Computed values

Nb₃MoAl₂C₂ (112̄0) surface (space group P3m1), 6.1 Å thick film by hybrid DFT (HSE06) → density of states within about 0.2 eV of the Fermi level 0.403 states/eV per atom
In6Ga2TeSe7, neutral Te-on-Ga antisite (next to 1 In, 1 Se and 2 Te) in a sheet, 32-atom cell, from the pure elements by hybrid DFT (HSE06) (remark: doubtful: it includes the strain energy of another functional's geometry) → formation energy 2.25 eV
BaNiSi (001) surface (space group Cmce), 3.8 Å thick film by BEEF-vdW → computed band gap 0.42 eV
Mg₄GaSn₅ (110) surface (space group P4/mmm), 9.4 Å thick film by BEEF-vdW (remark: doubtful: it includes the strain energy of another functional's geometry) → surface energy 0.43 J/m2